formula, symmetry, case, method, remark, result
bilayer of H-MoSTe (Te-Mo-S from the bottom) on MoSe2 in AbA AbA stacking, -, "sites lettered from the bottom, anions in capitals, strained to a common lattice", DFT (LDA), not checked against measurements, energy relative to AbA BcB stacking 64.50 meV per unit cell; interlayer spacing between the facing atomic planes 3.975 Å; electrostatic potential step (vacuum above minus below) -1319.9 mV
"antipolar orthorhombic (Pbca) HfO2 with La on 12.5% of the cation sites and compensating vacancies on 3.12% of the O sites, with the dopants clustered on neighbouring sites", -, "stress-free, Hf28La4O62 cell", DFT (LDA), not checked against measurements, shortest edge of the pseudocubic cell 5.021 Å; middle edge of the pseudocubic cell 5.104 Å; longest edge of the pseudocubic cell 5.213 Å
"TiN/o-Hf0.5Zr0.5O2/TiN stack in short circuit ((001)-oriented Pca2_1 film, Ti-terminated (111) electrodes)", -, "8 cation planes thick, ordered alloy, rock-salt TiN strained to fit the film, abrupt single-domain model, polarization counted from cubic fluorite, polarized from bottom to top, with one added H atom between cation planes 3 and 4 from the bottom, one per 79 Å², neutral cell", r²SCAN+rVV10, not checked against measurements; the film became distorted at an interface, distance from the added H to the nearest O (after relaxation) 0.97 Å; distance from the added H to the nearest Hf (after relaxation) 2.41 Å
gas-phase dissociative ionization e⁻ + SbH2(OSiMe3) → SbH2 + OSiMe3⁺ (rearranged) + 2 e⁻, -, -, CCSD(T)//ωB97X-D3(BJ), not checked against measurements, thermochemical threshold energy at 0 K 9.52 eV
sinoite (disilicon dinitride oxide), -, "Al_Si–Al_Si, in its lowest form at each charge", DFT-HSE06, the supercell may bias an open shell's anisotropy; not checked against measurements, slope of the formation energy with tensile biaxial strain in the (001) plane (charge 0) -177 meV/%; slope of the formation energy with tensile strain under uniaxial stress along [100] (charge 0) -98 meV/%
zinc-blende indium phosphide, -, "C_In, charge -1, C relaxed off the site, no free-carrier scattering, 1e20 defects/cm³, 300 K, relaxation-time approximation", r²SCAN + T-matrix and Boltzmann transport, "this method missed its lab check on dopants that give free carriers; the defect's scattering is probably a little low; rough, as its electronic state depends on the k-points", phonon frequency (below which 50% of the heat is carried) 0.89 THz; phonon mean free path (below which 50% of the heat is carried) 650 nm
dangling bond on a Ge atom back-bonded to three O atoms near the interface between nitrided GeO2 and Ge(001), -, "5.1 Å into the amorphous GeO2 from interface 1, total charge 0, reaction: Ge• + H2O → Ge-OH + H", RPBE + transition-state theory with a kT/h prefactor, "one path at one site in one model; the released atom ends up bonded, not free; not checked against measurements", log10 of the zero-point-corrected forward rate per second (at 125 °C) -6.5; log10 of the zero-point-corrected forward rate per second (at 400 °C) 1.6; log10 of the zero-point-corrected reverse rate per second (at 125 °C) -3.9; log10 of the zero-point-corrected reverse rate per second (at 400 °C) 3.2
"slab model of the monoclinic HfO2 (001) surface (P21/c, free-standing, 6 cation layers)", -, "2×1 cell, bare, doped with 1 Ti for Hf per 53 Å² cell, dopants in the outermost cation layer", one-shot HSE06 on r²SCAN+rVV10 orbitals and geometries, not checked against measurements; includes a lasting rearrangement of the host; the k-mesh can miss a band edge, electron affinity (face near the dopants) 3.38 eV
OH-terminated amorphous HfO2 (6.7 OH nm⁻²), -, "surface Hf atom (bonded to 6 O, and to I of the adsorbate; 3.1 Å below the adsorbate-free surface's top heavy atom) beside intact adsorbed TiI4, coverage 0.84 per nm²", PBEsol ΔSCF on r²SCAN+rVV10 geometries, "its lab check passed, but had no case like this; one small patch, and a learned potential made the glass; its calibration, in a metal, may not carry over; less sure for a transition metal in a compound", "core-level Hf 4f7/2 binding energy (from the vacuum level of the adsorbate-free surface, calibrated to one measured line) 20.48 eV"
electrode reaction [TiCl(OH)3(H2O)2](aq) + e⁻ → [TiCl(OH)3(H2O)2]⁻(aq), -, -, LC-ωPBE-D3(BJ)/SMD//B3LYP-D4 with no outer waters and a literature proton hydration energy, the same calculation in ωB97M-V/SMD missed its lab check; the method's mean absolute error on like measurements is 0.44 V, standard reduction potential vs SHE -0.74 V
wurtzite GaN, P63mc, "B on Ga's site next to Cd on Ga's site, in its lowest form at each charge", HSEsol, not checked against measurements, lowest principal value of the elastic dipole (positive if it expands the crystal) (charge 0) -8.8 eV; middle principal value of the elastic dipole (positive if it expands the crystal) (charge 0) -5.6 eV; highest principal value of the elastic dipole (positive if it expands the crystal) (charge 0) -4.0 eV
W, Pm-3n, "Au on W's site, the lowest of the inequivalent sites", DFT-r2SCAN, not checked against measurements, solution energy (against bulk Au) 1.31 eV
the reaction HI* → H* + I* on Mo(110) precovered with 1.1 PhMe per nm², -, 1.75 nm² cell, rev-vdW-DF2, this method missed its lab check on clean surfaces' barriers; any barrier to entering the layer is left out, energy of the transition state relative to the gas-phase reactant -0.81 eV
pristine (110) surface of rutile TiO2, -, "ordered monolayer of the thiol C6H6S (R-SH → RS* + H*, R = phenyl, H* on a surface anion)", r²SCAN+rVV10 on rev-vdW-DF2 geometries, "not checked against measurements; sensitive to the slab's thickness; a small difference, which magnifies errors; at one density or more, not every molecule is bonded to the surface; at one density or more, protons moved, so the layer isn't quite the equation's product", "reaction energy per added molecule (on going from 3.49 to 5.23 per nm², negative if favourable) -0.6 eV"
amorphous InGaZnO_x (In/Ga/Zn molar ratio 4/1/1), -, "O atom (bonded to 1 In and 2 Zn at 1.91 to 2.12 Å), defect-free, quenched sample 6", HSE06 on r²SCAN geometries, such values missed their lab check; a learned potential made the glass, quadrupole coupling C_Q of ¹⁷O 5.41 MHz
alpha-alumina, "R-3c, no. 167", "Ge_Al–Si_Al, charge -1, spin 1/2, about C3 symmetry, nucleus: Al with 6 O at 1.87 to 2.07 Å, 2.87 Å from the atom with the most spin", r²SCAN on HSE06 geometries, this charge is never the stable one; the isotropic part lacks core polarization, isotropic ²⁷Al hyperfine coupling a 42.2 MHz; axial ²⁷Al hyperfine coupling b (A∥ = a + 2b) 5.64 MHz